First-principles data

| Crystal | System | Theory | Remark | Outward dipole difference per cell, μ_final − μ_initial, between the surfaces after and before the step, with any gaseous product desorbed [e Å] |
|---|---|---|---|---|
| F/Si(110) at a coverage of one F on every top-layer Si atom | etch step (*Si)SiF3 + HF(g) → *SiH + SiF4(g) (HF breaking the last Si-Si back bond; once the site has reacted with 2 F2), cell area 1.25 nm² | r2SCAN+rVV10 | may include the relief of strain in an etched pit | 0.05 |